Within harmonic transition-state theory on r2SCAN+rVV10//rev-vdW-DF2, the reaction Co(tmeda)* → Co* + tmeda* on Co/Si-terminated CoSi2(110) (tmeda: tetramethylethylenediamine) (remark: the same calculation in rev-vdW-DF2 missed its lab check on barriers; the saddle is mainly another motion than the bond's breaking) is found to have a log10 k_fwd (s⁻¹) at 200 °C of 7.5, a log10 k_fwd (s⁻¹) at 300 °C of 8.4, a log10 k_fwd (s⁻¹) at 400 °C of 9.1 and a log10 k_b (s⁻¹ per site, unit coverages) at 300 °C of 4.2.
the reaction Rh(chd)* → Rh(cyclo[CH2CHCHCHCHCH])* + H* on Rh(100) (chd: 1,3-cyclohexadiene) was studied in harmonic transition-state theory on r2SCAN+rVV10//rev-vdW-DF2 (remark: the same calculation in rev-vdW-DF2 missed its lab check on barriers), where its log10 k_fwd (s⁻¹) at 200 °C equals 5.7, its log10 k_fwd (s⁻¹) at 300 °C equals 7.0 and its log10 k_fwd (s⁻¹) at 400 °C equals 7.9.
Within harmonic transition-state theory on r2SCAN+rVV10//rev-vdW-DF2, the reaction Al(CH3CH(CH2)CH3)(dmap)* → Al(CH3CH(CH2)CH3)* + dmap* on Al/Cu-terminated θ-CuAl2(101) (dmap: 1-dimethylamino-2-propoxide) (remark: the same calculation in rev-vdW-DF2 missed its lab check on barriers) is found to have a log10 k_fwd (s⁻¹) at 200 °C of -1.3, a log10 k_fwd (s⁻¹) at 300 °C of 1.3, a log10 k_fwd (s⁻¹) at 400 °C of 3.2 and a log10 k_b (s⁻¹ per site, unit coverages) at 300 °C of 5.5.
Within harmonic transition-state theory on rev-vdW-DF2, the reaction CH3CH2CH3* → CH3CHCH3* + H* on Al-terminated Ni2Al3(10-11) (remark: this method missed its lab check on barriers) is found to have a log10 k_fwd (s⁻¹) at 200 °C of 2.4, a log10 k_fwd (s⁻¹) at 300 °C of 4.1, a log10 k_fwd (s⁻¹) at 400 °C of 5.2, a log10 k_b (s⁻¹ per site, unit coverages) at 300 °C of 0.6 and a base-10 logarithm of the reactive sticking coefficient at 300 °C of -8.3.
the reaction SiH3CH3* → CH3* + SiH3* on Si-terminated tetragonal MoSi2(112) precovered with 3.6 (Cp) per nm² (surface cell area 1.65 nm²) was studied in harmonic transition-state theory on RPBE//rev-vdW-DF2 (remark: the barrier may be too high, as the path starts above the reactants' lowest state; the layer rearranges into a higher form than its reference, and a lower one may exist; the search may have missed a lower arrangement of the layer; the reactant is unbound in this method, so this means little), where its log10 k_fwd (s⁻¹) at 200 °C equals -21.6, its log10 k_fwd (s⁻¹) at 300 °C equals -15.9 and its log10 k_fwd (s⁻¹) at 400 °C equals -11.9.
the elementary step chd* → cyclo[CH₂CHCHCHCHCH]* + H* on Ru(0001) with coadsorbed CH₂CHCHCH₂ at 2.0 per nm² (1.02 nm² cell, chd: 1,3-cyclohexadiene) was studied in harmonic transition-state theory on optB88-vdW//rev-vdW-DF2 (remark: the same calculation in rev-vdW-DF2 missed its lab check on clean surfaces' barriers; the barrier may be too high, as the path starts above the reactants' lowest state; may be too fast, as any rise to the separated fragments isn't counted), where its log10 k_fwd (s⁻¹) at 200 °C equals 9.9, its log10 k_fwd (s⁻¹) at 300 °C equals 10.4 and its log10 k_fwd (s⁻¹) at 400 °C equals 10.8.
Within harmonic transition-state theory on rev-vdW-DF2, CH₃C(O)₂CHC(CH₃)O* → CH₃C(O)₂CHC(CH₂)O* + H* on Ir(100) (remark: this method missed its lab check on barriers) is found to have a log10 k_fwd (s⁻¹) at 200 °C of 10.0, a log10 k_fwd (s⁻¹) at 300 °C of 10.6, a log10 k_fwd (s⁻¹) at 400 °C of 11.0 and a log10 k_b (s⁻¹ per site, unit coverages) at 300 °C of 3.7.
Within harmonic transition-state theory on r2SCAN+rVV10//rev-vdW-DF2, the transfer of one chlorine atom from AlCl₃* to the surface, leaving AlCl₂*, on Al/Sc-terminated Al₃Sc(111) with Sc preadsorbed at an areal density of 10.3 nm⁻² (surface cell area 1.16 nm²) (remark: the same calculation in rev-vdW-DF2 missed its lab check on clean surfaces' barriers; may include the slab's own magnetism; the program warned about an electronic state; an adsorbed state may be short-lived; it may split as it lands; the surface itself rearranges; may be too fast, as any rise to the separated fragments isn't counted) is found to have a log10 k_fwd (s⁻¹) at 200 °C of 10.6, a log10 k_fwd (s⁻¹) at 300 °C of 11.0 and a log10 k_fwd (s⁻¹) at 400 °C of 11.3.
Within harmonic transition-state theory on rev-vdW-DF2, the reaction Zr(CH3)Cp2* → ZrCp2* + CH3* on Si-terminated ZrSi2(021) (axes c < a < b) (remark: this method missed its lab check on barriers) is found to have a log10 k_fwd (s⁻¹) at 200 °C of 6.5, a log10 k_fwd (s⁻¹) at 300 °C of 7.6, a log10 k_fwd (s⁻¹) at 400 °C of 8.4 and a log10 k_b (s⁻¹ per site, unit coverages) at 300 °C of -2.7.
Within harmonic transition-state theory on optB88-vdW//rev-vdW-DF2, the reaction MoCp2Cl2* + H* → MoCp2Cl* + HCl* on Mo(110) precovered with 11.4 H per nm² (surface cell area 1.75 nm²) (remark: the same calculation in rev-vdW-DF2 missed its lab check on clean surfaces' barriers; an adsorbed state may be short-lived; a lower path, on which other bonds change too, may exist; only an estimate, as no saddle converged; may be too fast, as any rise to the separated fragments isn't counted) is found to have a log10 of the forward rate constant in site⁻¹ s⁻¹ at 200 °C and unit coverages of -20.4, a log10 of the forward rate constant in site⁻¹ s⁻¹ at 300 °C and unit coverages of -14.5 and a log10 of the forward rate constant in site⁻¹ s⁻¹ at 400 °C and unit coverages of -10.4.
the reaction Al(CH₃)₂* + ZrCl₄* → Al(CH₃)₂Cl* + ZrCl₃* on Al-terminated D023-ZrAl₃(110) was studied in harmonic transition-state theory on RPBE//rev-vdW-DF2, where its log10 of the forward rate constant in site⁻¹ s⁻¹ at 200 °C and unit coverages equals 2.6, its log10 of the forward rate constant in site⁻¹ s⁻¹ at 300 °C and unit coverages equals 4.4, its log10 of the forward rate constant in site⁻¹ s⁻¹ at 400 °C and unit coverages equals 5.6 and its log10 k_b (s⁻¹ per site, unit coverages) at 300 °C equals 7.7.
the reaction NiCp(NO)* → Ni(cyclo[CCHCHCHCH])(NO)* + H* on Al/Ni-terminated NiAl(110) precovered with 10.7 H per nm² (surface cell area 0.94 nm²) was studied in harmonic transition-state theory on RPBE//rev-vdW-DF2 (remark: the layer rearranges into a higher form than its reference, and a lower one may exist; the barrier may be too high, as the path starts above the reactants' lowest state; may be too fast, as any rise to the separated fragments isn't counted), where its log10 k_fwd (s⁻¹) at 200 °C equals -11.6, its log10 k_fwd (s⁻¹) at 300 °C equals -7.5 and its log10 k_fwd (s⁻¹) at 400 °C equals -4.6.
Within harmonic transition-state theory on optB88-vdW//rev-vdW-DF2, the reaction Rh(CH2CHCH2)(CO)2* → Rh(CH2CHCH2)(CO)* + CO* on Si-terminated MnP-type RhSi(011) (axes b < a < c) precovered with 7.6 CH3 per nm² (1.58 nm² cell) (remark: the same calculation in rev-vdW-DF2 missed its lab check on clean surfaces' barriers; the layer rearranges into a higher form than its reference, and a lower one may exist; the barrier may be far too high, as the path may not begin at the reactant's lowest pose; the search may have missed a lower arrangement of the layer; may be too fast, as any rise to the separated fragments isn't counted) is found to have a log10 k_fwd (s⁻¹) at 200 °C of 5.6, a log10 k_fwd (s⁻¹) at 300 °C of 6.9 and a log10 k_fwd (s⁻¹) at 400 °C of 7.9.
CH₃Cl* → CH₃* + Cl* on the Si-terminated Mo₅Si₃(110) surface was studied in harmonic transition-state theory on optB88-vdW//rev-vdW-DF2 (remark: the same calculation in rev-vdW-DF2 missed its lab check on barriers), where its log10 k_fwd (s⁻¹) at 200 °C equals 11.2, its log10 k_fwd (s⁻¹) at 300 °C equals 11.7, its log10 k_fwd (s⁻¹) at 400 °C equals 12.1, its log10 k_b (s⁻¹ per site, unit coverages) at 300 °C equals -4.8 and its base-10 logarithm of the reactive sticking coefficient at 300 °C equals -0.6.
the reaction AlCpI* → Al(Cp)* + I* on Al/Co-terminated CoAl(110) was studied in harmonic transition-state theory on rev-vdW-DF2 (remark: this method missed its lab check on barriers; an adsorbate's ring lies on the surface, and has nearly left its metal; close to its periodic image, so may depend on the cell's size; an earlier saddle may be higher), where its log10 k_fwd (s⁻¹) at 200 °C equals 8.7, its log10 k_fwd (s⁻¹) at 300 °C equals 9.3 and its log10 k_fwd (s⁻¹) at 400 °C equals 9.7.
Within harmonic transition-state theory on optB88-vdW//rev-vdW-DF2, the reaction Hf(NH)Cl2* → HfCl2* + NH* on Hf/N-terminated HfN(100) (remark: the same calculation in rev-vdW-DF2 missed its lab check on barriers) is found to have a log10 k_fwd (s⁻¹) at 200 °C of -7.3, a log10 k_fwd (s⁻¹) at 300 °C of -3.7, a log10 k_fwd (s⁻¹) at 400 °C of -1.2 and a log10 k_b (s⁻¹ per site, unit coverages) at 300 °C of 7.5.